DFT results

We ran r²SCAN on the Y–vacancy pair moving on the B sublattice in zinc blende boron arsenide (charge state -3) (remark: In r2SCAN the search met a form with two or more host atoms on other elements' sites, 1.8 eV under the path's top) and found that its migration barrier in all three dimensions is 3.35 eV.

When a (001) slab of Pt-Ga-Sn compound Pt₂GaSn (P2₁/m, no. 11) (top layer Sn, then 2 Pt) is calculated with r²SCAN, the vacuum work function is 4.44 eV.

We ran r²SCAN on a (100) slab of ZnBe₃Se₄ (zinc beryllium selenide) (P4̄3m, no. 215) (top layer half a plane of Be, then 2 Se) and found that its outward displacement of the outermost Be atoms relative to the slab centre is -1.14 Å.

When the (10-11) surface of CaAl2Ge2O8 (P-3) (ending in O over Al) is calculated with r²SCAN, the outward displacement of the outermost O atoms relative to the slab centre is -0.16 Å.

We ran HSE on W incorporated on the Nb sublattice (WNb) in Nb₂Pd₃Se₈ (niobium palladium selenide) (Pbam, no. 55) (remark: further charges may be stable) and found that its transition level ε(+1/0) measured from the VBM is 0.87 eV and its donor ionization energy (+1/0) is 0.14 eV.

When RhSbS₃ (P2₁/m, no. 11) is calculated with r2SCAN+rVV10, the monolayer ionization energy is 5.22 eV, the 1L electron affinity is 4.78 eV, the vertical distance between the top and bottom atoms of a layer is 6.11 Å, the strain ε of the layer when freed from the bulk is 0.0 %, the bulk interlayer spacing is 8.96 Å and the closest atomic contact between neighboring layers is 3.69 Å.

When a N vacancy (VN) in Sr₅Mo₂N₇ (strontium molybdenum nitride) (P1̄, no. 2) (site 2i at 0.47 0.35 0.42) is calculated with r2SCAN with HSE06 band edges (remark: further charges may be stable), the transition level ε(+1/0) measured from the VBM is 1.50 eV and the donor ionization energy (+1/0) is 0.59 eV.

We ran r2SCAN with HSE06 band edges on interstitial Ru in zinc-blende GaAs (F-43m) and found that its full width at half maximum of the emission band at 300 K for electron capture at charge +2 is 0.22 eV.